- Hf substituting for W in amorphous W39Si23N38, site-averaged: RPBE on r2SCAN geometries (remark: not checked against measurements; a learned potential made the glass; sites were chosen for an easy hop of the host's atom) attractive interaction energy with a neighbouring W vacancy (negative if repulsive) 0.02 eV, energy barrier for hopping into an adjacent W vacancy 0.92 eV, vacancy-assisted diffusion activation energy measured from the W self-diffusion value (difference of migration barriers, less the binding to the vacancy) -0.28 eV
- Ta substituting for W in amorphous Ru46W28N26, site-averaged: r2SCAN (remark: not checked against measurements; a learned potential made the glass; only 2 sites gave a value; sites were chosen for an easy hop of the host's atom) attractive interaction energy with a neighbouring W vacancy (negative if repulsive) -0.12 eV, energy barrier for hopping into an adjacent W vacancy 1.09 eV, vacancy-assisted diffusion activation energy measured from the W self-diffusion value (difference of migration barriers, less the binding to the vacancy) -0.09 eV
- Ag substituting for W in amorphous W50Si20N30, site-averaged: PBEsol on r2SCAN geometries (remark: not checked against measurements; a learned potential made the glass; only 1 site gave a value; sites were chosen for an easy hop of the host's atom) attractive interaction energy with a neighbouring W vacancy (negative if repulsive) 0.58 eV, vacancy-assisted diffusion activation energy measured from the W self-diffusion value (difference of migration barriers, less the binding to the vacancy) -2.24 eV
- Si substituting for W in amorphous W2N, site-averaged: r2SCAN (remark: not checked against measurements; a learned potential made the glass; some hops differ from the host atom's; sites were chosen for an easy hop of the host's atom) attractive interaction energy with a neighbouring W vacancy (negative if repulsive) -0.26 eV